* MgCp2 on bare Pd(111), coverage 0.95 per nm², reacted: split into MgC5H5 (on Pd) and C5H5 (on Pd), 5 Mg-C bonds opened: rev-vdW-DF2 shortest bond from adsorbate Mg to surface Pd 2.63 Å